compound  system  functional  remark  formation energy of the initial state from the neutral site and gas-phase HCl [eV]  relative energy of the final state (zero: separated neutral site and HCl gas molecule) [eV]
regular aluminum–oxygen bond near the interface of Al2O3 on cation-terminated In0.5Ga0.5As(001)  1.3 Å into the amorphous Al2O3 from interface 1, the upper cation-terminated (001) face of In0.5Ga0.5As against Al2O3, total charge 0, reaction: among the atoms of Al-O + HCl, a step that breaks In-Cl, O-Al, Al-O and O-H and forms As-In, O-H, Al-O and Al-Cl  HISS  one path at one site in one model; an end point may not be fully relaxed; not checked against measurements  -0.53  1.05